Pt1 S4 Y6 (Cmcm) | r2SCAN | formation energy per atom: -1.94 eV per atom
Cd1 Cl8 Ir1 Na2 (P2/m) | r2SCAN+rVV10 | formation energy per atom: -1.31 eV per atom
F8 Ga1 Tl5 (F$\bar{4}$3m) | r2SCAN | formation energy per atom: -2.13 eV per atom
Al1 Na1 O8 Si3 (Pc) | r2SCAN | formation energy per atom: -3.01 eV per atom; vs measured: Al1 Na1 O8 Si3 (low albite, P-1): formation enthalpy -3935.1 kJ/mol (298 K, from the elements, adjusted for consistency with phase equilibria)
Cs2Cu2TiSe4 (P42/mcm) | r2SCAN+rVV10 | formation energy per atom: -1.15 eV per atom
Ac1 Au3 Si1 (I4mm) | r2SCAN | formation energy per atom: -0.69 eV per atom
Cd2 S1 Te1 (P3m1) | r2SCAN+rVV10 | formation energy per atom: -0.60 eV per atom
YBS3O12 (C2/c) | r2SCAN | formation energy per atom: -1.99 eV per atom
Ag1 In2 Mg5 (Imm2) | r2SCAN | formation energy per atom: -0.10 eV per atom
B2 O6 Rb3 Tm1 (P$\bar{3}$m1) | r2SCAN | formation energy per atom: -2.68 eV per atom
Br6 K1 Tc1 Tl1 (P$\bar{3}$1c) | r2SCAN+rVV10 | formation energy per atom: -0.95 eV per atom
Ag4 Cd1 Cl8 (R$\bar{3}$) | r2SCAN+rVV10 | formation energy per atom: -0.77 eV per atom
Hf3 In1 Mn2 (P4/mmm) | r2SCAN | formation energy per atom: -0.10 eV per atom
Cl1 K4 Np1 O10 S2 (P2/c) | r2SCAN | formation energy per atom: -2.28 eV per atom
TlCuSbSe3 (P21/m) | r2SCAN+rVV10 | formation energy per atom: -0.29 eV per atom
Bi1 In4 Sn1 (Pmmn) | r2SCAN | formation energy per atom: 0.06 eV per atom
Ca2 Ge4 Pt3 Rh1 (P$\bar{4}$m2) | r2SCAN | formation energy per atom: -0.85 eV per atom
Au1 Na1 Se2 (P2$_1$/c) | r2SCAN | formation energy per atom: -0.61 eV per atom
Ni1 Pb1 Y1 (Pnma) | r2SCAN | formation energy per atom: -0.50 eV per atom
Fe2 La1 O6 Sr1 (R32) | r2SCAN+U | formation energy per atom: -2.53 eV per atom
Cr2 H1 Li14 N8 (P$\bar{3}$) | r2SCAN | formation energy per atom: -0.74 eV per atom
In1 Mn2 Sc6 (Immm) | r2SCAN | formation energy per atom: -0.15 eV per atom
Al1 Fe8 Nb1 Ta2 (P3m1) | r2SCAN | formation energy per atom: -0.09 eV per atom
Cu3CdFe4O12 (Im-3) | r2SCAN+U | formation energy per atom: -1.16 eV per atom
At6 Cs2 La1 Li1 (Fm$\bar{3}$m) | r2SCAN+rVV10 | formation energy per atom: -1.45 eV per atom
Ni1 Pd5 S1 (P4/mmm) | r2SCAN | formation energy per atom: -0.10 eV per atom
C$_6$H$_{14}$ClGdN$_{10}$O$_7$ (P$\bar{1}$) | r2SCAN+rVV10 | formation energy per atom: -0.66 eV per atom
Mg4InBi (P4/mmm) | r2SCAN | formation energy per atom: -0.19 eV per atom
PuHS (P-6m2) | r2SCAN | formation energy per atom: -1.55 eV per atom
C$_{16}$H$_{11}$ClOSe (P$\bar{1}$) | r2SCAN+rVV10 | formation energy per atom: 0.01 eV per atom
CsSbS6 (P21/c) | r2SCAN+rVV10 | formation energy per atom: -0.46 eV per atom
Ga1 Rh2 Sb1 Ta2 (I$\bar{4}$2d) | r2SCAN | formation energy per atom: -0.56 eV per atom